r2SCAN+rVV10 run on Dy₃Pd₂Hg₃ (P-62m, No. 189) finished: DFT (r2SCAN+rVV10) work of adhesion to the magnesium (0001) surface = 1.80 J/m², adhesion-to-cohesion ratio for contact with magnesium (0001) at the r²SCAN-rVV10 level = 1.272
r2SCAN+rVV10 run on Zr₄BN₃ (Pm-3m, No. 221) finished: DFT (r2SCAN+rVV10) work of adhesion to the magnesium (0001) surface = 1.35 J/m², adhesion-to-cohesion ratio for contact with magnesium (0001) at the r²SCAN-rVV10 level = 0.955